First-principles data

crystal, symmetry, case, theory, result
Cs2RbAsTe3, C2/c, (201) surface, r2SCAN+rVV10, surface energy 0.3 J/m^2
BaNb3S6, #189, -, DFT (r2SCAN), average volume per atom 23 A^3/atom
BeSc2Se4, #62, temperature: 300, Boltzmann equation in r2SCAN, "avg. lattice thermal conductivity (LTC) at 300 K with the r2SCAN meta-GGA 5.08 W/m·K; lowest directional κ_L at 300 K (r2SCAN, phonon BTE) 4.19 W/m·K; lattice thermal conductivity anisotropy ratio κ_max/κ_min at 300 K (BTE, r2SCAN) 1.41; mean relative phonon linewidth at 300 K (r2SCAN) 1.2 %; ratio of coherence conductivity κ_c to total lattice thermal conductivity κ_L at 300 K (BTE with the r2SCAN functional) 5.22 %"
Ba6IrPtBi, #149, -, r2SCAN+rVV10, heat of formation -0.5 eV per atom
KSc(CN2)2, #60, temperature: 300, hybrid DFT (HSE06), "lattice thermal conductivity (LTC) along the highest-LTC direction, HSE06-BTE, 300 K 2.85 W/m·K; isotropic average of κ_l at 300 K in the absence of isotopic disorder (HSE06 Boltzmann transport calculation) 2.52 W/m·K; proportion of heat-carrying phonon scattering due to 4-phonon interactions at 300 K (Peierls-Boltzmann equation, HSE06 hybrid functional) 26.6 %; thermal-conductivity-weighted median phonon mean free path at 300 K from HSE06 BTE calculations 12.8 nm; κ_lat (a axis, 300 K, HSE06 BTE) 2.77 W/m·K; lattice thermal conductivity along the b axis at 300 K from the Boltzmann transport equation with HSE06 1.89 W/m·K"
Li4TaNb3O12, R3, -, hybrid DFT (HSE06), heat of formation -2.7 eV per atom
Ti6CN5, #12, -, DFT (r2SCAN), computed bandgap energy 0.0 eV
Ag5Mn4Ga5CrTe15, #8, -, hybrid DFT (HSE06), computed minimum vertical gap between the valence and conduction bands 1.13 eV; theoretical density 5.42 g/cm^3; decomposition energy (negative if stable) 46 meV/atom